Computed values

Within HSE06 on r2SCAN geometries, an O atom (bonded to 1 In, 1 Ga and 1 Zn at 1.81 to 2.12 Å) in a-InGaZnO4 at a low density of 5.53 g/cm³ (defect-free, quenched sample 6) (remark: such values missed their lab check; a learned potential made the glass) is found to have a nuclear quadrupole coupling constant C_Q of ¹⁷O of 4.34 MHz.